Calculated properties

## VTaNb2N4 (space group P3m1), P3m1 order with 14% unlike pairs
LAK results
remark: doubtful: it includes the strain energy of another functional's geometry
energy relative to the P3m1 order with 9% unlike pairs: 0.286 meV/atom

## trigonal Cr2WMoN4 (chromium tungsten molybdenum nitride) (space group P3m1, No. 156), P3m1-ordered, unlike-pair fraction 14%
DFT-PBEsol results
remark: doubtful: it includes the strain energy of another functional's geometry
energy relative to the P3m1 order with 9% unlike pairs: 3.062 meV/atom